O₈P₂Rb₂V [P1̄, triclinic], element: Li
functional: the filling of voids (a learned potential's choice of filling)
inserted Li per f.u.: 1

tungstia [Pbcm, orthorhombic], element: Li
functional: the filling of voids (r2SCAN)
inserted Li per f.u.: 0.12

O₅VW [P2₁2₁2₁, orthorhombic], element: Li
functional: the filling of voids (a learned potential's choice of filling)
inserted Li per f.u.: 1